Fe$_3$Co$_4$Ga (P4/mmm, #123) by PBEsol+DMFT → computed VBM–CBM gap 0.00 eV